Computed values

LaAg2 [P6/mmm, no. 191] | r2SCAN (remark: without LO-TO splitting) | highest-frequency Γ mode without LO–TO splitting 149 cm-1
WO2, ultrathin sheet | PBE | lowest optical-branch frequency at the BZ center (negative for an imaginary mode) 472.2 cm-1
InGa2AlO6 [Cm], +3% uniaxial strain along [010] | LDA (remark: doubtful) | harmonic mean of the directional hole effective masses 3.024 m_0
3C-SiC [F-43m, no. 216], +3% uniaxial strain along [110] | GFN1-xTB (tight binding) | theoretical minimum direct band gap 3.651 eV [experimental value: unstrained SiC (3C, F-43m): smallest direct gap = 6.0 eV (298 K)]